compound  case  method  remark  equilibrium defect charge at E$_{F}$ − E$_{V}$ = 0, referenced to the 4H-SiC valence band [e]  stable charge q for a Fermi energy at the 4H-SiC conduction-band edge [e]
carbon vacancy close to the interface between a SiO$_{2}$ overlayer and 4H-SiC(1$\bar{1}$00)  0.2 Å into the 4H-SiC from interface 2, at a site bonded to 1 O + 3 Si  hybrid DFT (HSE06)  one site in one model; shallow levels aren't counted; the defect moves or rebonds away from this site; includes a wider rearrangement of the stack  2  0.00